Calculated properties

| compound | symmetry | case | method | remark | result |
|---|---|---|---|---|---|
| monoclinic ordered Sn0.5Ge0.5S0.5Se0.5 | P21/m | freestanding sheet, number of layers: 1 | r2SCAN+rVV10 | - | mean distance to the nearest neighbour 2.512 Å; height between the outermost atoms 8.148 Å; lattice constant a 3.892 Å; lattice constant b 4.458 Å |
| tetragonal ordered MgHf0.75Zr0.25Ni2 | I4/mmm | - | r²SCAN | - | energy of formation -0.27 eV/atom |
| tetragonal Sn6Fe4Y (001) | I-42m | 14.1-Å-thick slab | GGA-PBEsol | doubtful | surface energy 1.20 J/m2 |
| cubic Nb4SrLi3O12 | Im-3 | Sr_Li^× center, 40-atom host supercell, chemical potentials taken from the elemental phases | r2SCAN-L | doubtful: it includes the strain energy of another functional's geometry | defect formation energy -0.41 eV |
| tetragonal Bi2NiZr4 (101) | I4/mcm | 4.6-Å-thick slab | GGA-PBEsol | - | theoretical band gap 0.00 eV |
| orthorhombic Ga6NiCo5 | Cmmm | - | GGA-PBEsol | - | density of states within about 0.4 eV of the Fermi level 0.575 states/eV per atom; spin polarisation near the Fermi level 12.48 %; shear modulus (Hill average) 54.89 GPa; Young's modulus (Hill average) 150.4 GPa; largest spin moment on one atom 0.379 μB; Poisson's ratio (Hill average) 0.370 |
| tetragonal BiPd4BaP2 | P4/mmm | Pb_Bi center, sublattice concentration 1/4 | HSE | doubtful: it includes the strain energy of another functional's geometry | substitution energy -0.05 eV |
| monoclinic MnBaAs2O8 (100) | C2/m | 8.1-Å-thick slab | GGA-PBEsol | not the ground state | net moment 0.08 μB/atom |
| tetragonal SbH4Br | P4/nmm | - | vdW-DF3-opt1 | - | energy of formation 0.01 eV/atom |
| Sr2LaTe3 | - | (11-20) film, about 9 Å thick ({110} on the underlying cubic axes) | vdW-DF-cx | doubtful | work function 2.66 eV |
| trigonal Nb2YBa3O9 | P-3m1 | v_Nb^× center, 30-atom host supercell, chemical potentials taken from the elemental phases | SOGGA | doubtful: it includes the strain energy of another functional's geometry | defect formation energy 12.19 eV |
| triclinic GaAuBrI3 | P1 | freestanding sheet, number of layers: 1 | rev-vdW-DF2 | doubtful | hole mass (harmonic mean over directions) 1.072 m_e |
| trigonal GaZn2Y3 (11-20) | P-3m1 | 10.0-Å-thick slab | r²SCAN | - | work function 3.60 eV |
| tetragonal Ni6Sb | P4/mmm | Sb_Ni^× center (site 1 of 3), supercell of 28 atoms | PBEsol+DMFT | - | largest lasting moment of a d shell in the paramagnet 0.249 μB; largest instantaneous moment of a d shell 1.033 μB |
| tetragonal Rh2FeGe (100) | I4/mmm | 4.0-Å-thick slab | HSE | - | net moment 1.14 μB/atom |
| Rb4KH5 | R-3m | Ca substituting for Rb (site 2 of 2), 1 in 12 | r2SCAN+D3(BJ) | - | theoretical widest gap near the Fermi level 3.240 eV; theoretical gap between filled and empty levels 0.000 eV |